compound & space group & system & theory & remark & specific surface energy [J/m^2] \\
\hline
tetragonal vanadium molybdenum tantalum oxide VMoTaO6(001) & P-42_1m & 17.1 Å thick film & hybrid DFT (HSE06) & doubtful: it includes the strain energy of another functional's geometry & 2.2 \\
D019 Co3Pt(0001) & P6_3/mmc & 4.1 Å thick film & DFT (r2SCAN) & - & 2.1 \\
hexagonal scandium manganese arsenide Sc6MnAs2(10-10) & P-62m & 18.7 Å thick film & hybrid DFT (HSE06) & doubtful: it includes the strain energy of another functional's geometry & 1.1 \\
tetragonal Hf-Zn-In compound Hf3Zn2In(110) & P4/mmm & 8.5 Å thick film & r²SCAN+rVV10 & - & 1.9 \\
SrLaCu2As2 & P-3m1 & (11-20) surface, 6.2 Å film & hybrid DFT (HSE06) & doubtful: it includes the strain energy of another functional's geometry & 1.0 \\
hexagonal Mo-Zn compound MoZn3(0001) & P6_3/mmc & 6.6 Å thick film & r²SCAN+D3(BJ)-ATM & - & 2.0 \\
tetragonal In5P2As3(100) & I-4m2 & 8.5 Å thick film & hybrid DFT (HSE06) & - & 0.6 \\
rhombohedral cesium lead arsenide CsPbAs(010) & R3m & 19.6 Å thick film & hybrid DFT (HSE06) & - & 0.3 \\
Hg2Zn3S5 & Imm2 & (010) surface, 9.9 Å film & PET-OMat-S (machine-learned potential) & - & 0.2 \\
IrAg2CuAl4 & P3m1 & (11-20) surface, 8.4 Å film & r²SCAN+SOC & doubtful: it includes the strain energy of another functional's geometry & 1.3 \\
RuNiCuAl2 & I4mm & (100) surface, 7.4 Å film & DFT-PBEsol & - & 2.6 \\
HfAgGe2 & P4/nmm & (101) surface, 7.1 Å film & DFT-PBEsol & - & 1.6 \\
cubic potassium sodium phosphide KNa2P(110) & Fm-3m & 5.1 Å thick film & PET-OMat-S (machine-learned potential) & - & 0.2 \\
hexagonal Ba-Sr-Ag compound BaSr2Ag6(10-10) & P6/mmm & 14.2 Å thick film & PET-OMat-S (machine-learned potential) & - & 0.6 \\
triclinic AuSbS2(010) & P-1 & 11.6 Å thick film & DFT (r2SCAN) & - & 0.3 \\
orthorhombic Ta-W-Mo compound TaW2Mo(010) & Immm & 8.9 Å thick film & vdW-DF3-opt1 & doubtful: it includes the strain energy of another functional's geometry & 3.3 \\